crystal & symmetry & case & method & adsorption energy of intact NH$_3$ (r²SCAN) [eV] \\
\hline
Sr3Tl2Sn & Cmmm & (010) surface & DFT (r2SCAN) & -0.68 \\